Calculated properties

| Compound | Symmetry | System | Method | Remark | Result |
|---|---|---|---|---|---|
| orthorhombic Y₈P₄Te₃Se | Imm2 | - | r2SCAN | - | theoretical density 5.297 g/cc; ⟨dNN⟩ 2.862 Å; unit cell dimension a 4.089 Å; b lattice parameter 28.09 Å; lattice parameter c 7.080 Å; average nearest-neighbor distance around Te (CN = 6) 3.128 Å |
| hexagonal TiLa₃Sb₅ | P6₃/mcm | Mg dopant on a Ti site, 1 out of 4 | r²SCAN+rVV10 | - | substitution energy E_sub 0.9 eV |
| Sc3Zn4Si2 | P-62m | - | r2SCAN | - | unit cell dimension a 6.461 Å; lattice parameter c 4.087 Å; theoretical density 5.087 g/cc; ⟨dNN⟩ 2.605 Å; average nearest-neighbor distance around Si (CN = 9) 2.700 Å |
| tetragonal AuVNb₂ | P4/mmm | (110) slab, t_film = 11.4 Å | r²SCAN+SOC | - | E_surf 2.0 J/m2 |
| tetragonal In₂AgSc₃ | P4/mmm | (110) slab, t_film = 7.1 Å | HSE06 | doubtful: it includes the strain energy of another functional's geometry | E_surf 1.1 J/m2 |
| triclinic Nb₅HfC₄ | P1̄ | neutral vacant C site (next to 2 Hf and 4 Nb), periodic cell with 30 atoms | r2SCAN | - | mean density of states in a window of roughly ±0.4 eV centred on EF 0.475 states/eV per atom |
| tetragonal SnMg₂SiAs₄ | I4̄ | (100) slab, t_film = 12.0 Å | LDA | doubtful: it includes the strain energy of another functional's geometry | E_surf 0.9 J/m2 |
| tetragonal TlKTe₂ | I4/mcm | Pb dopant on a Tl site, 1 out of 8 | LDA | doubtful: it includes the strain energy of another functional's geometry | substitution energy E_sub -0.1 eV |
| cubic GaNi₂V | Fm3̄m | (110) slab, t_film = 8.1 Å | PBEsol | - | E_surf 2.0 J/m2 |
| monoclinic CuMg₇Si₄ | Cm | middle dopant–dopant configuration | LDA | - | mean density of states in a window of roughly ±0.4 eV centred on EF 0.294 states/eV per atom |
| orthorhombic Al₆Mn | Cmcm | Pt dopant on an Al site (site 2 of 3), 1 out of 24 | r2SCAN | - | mean density of states in a window of roughly ±0.4 eV centred on EF 0.362 states/eV per atom |
| monoclinic Al₅Ga₂P₅As₂ | Cm | - | PBEsol | - | incompressibility 82 GPa |
| orthorhombic CuTaGe | Pnma | (001) slab, t_film = 7.4 Å | HSE12s+SOC | - | theoretical E_gap 0.0 eV |
| tetragonal Cu₂AgPt₉ | P4/mmm | neutral vacant Pt site (site 4 of 4), 48-atom supercell, elemental reference states | r2SCAN | - | defect formation enthalpy ΔHf 1.2 eV |
| La2Pd4InGe3 | P-4m2 | neutral Ge vacancy (4-fold site), 30-atom cell, from the pure elements | HSE06 | doubtful: it includes the strain energy of another functional's geometry | defect formation enthalpy ΔHf 1.9 eV |
| tetragonal Pd₄Ti₃ | I4/mmm | (101) slab, t_film = 9.6 Å | PBEsol | - | WF 4.2 eV |